Task: estimate the DFT (PBEsol) result for V substituting for Ge (site 2 of 2) in SnGe3O8 in C2/m (1 in 9).
Answer: substitution energy -1.86 eV